{"formula": "Ca4AsI5", "sg": "I4/mmm", "xc": "PBE+D3(BJ)", "m_e* [m₀]": 0.43}